Calculations on the 197Au Mössbauer spectrum of Zr<sub>12</sub>AuIn<sub>3</sub> (P4/mmm) with r2SCAN yield a quadrupole splitting ΔE<sub>Q</sub> of Au of -0.11 mm/s.
With r2SCAN, we obtain for the 197Au Mössbauer spectrum of Zr6AuIn (P4/mmm) a quadrupole splitting ΔE<sub>Q</sub> of Au of -0.12 mm/s, an electric field gradient V<sub>zz</sub> at Au of -1.11 ×10²¹ V/m² and a η<sub>Q</sub>(Au) of 0.00.
Calculations on the 193Ir Mössbauer spectrum of BaIrN (P42/mmc) with r2SCAN yield a quadrupole splitting ΔE<sub>Q</sub> of Ir of -8.67 mm/s, an electric field gradient V<sub>zz</sub> at Ir of -56.1 ×10²¹ V/m² and a η<sub>Q</sub>(Ir) of 0.13.
Calculations on the 193Ir Mössbauer spectrum of La<sub>3</sub>IrPd<sub>2</sub> (Cmmm) with r2SCAN yield a quadrupole splitting ΔE<sub>Q</sub> of Ir of 0.42 mm/s, an electric field gradient V<sub>zz</sub> at Ir of 2.50 ×10²¹ V/m² and a η<sub>Q</sub>(Ir) of 0.69.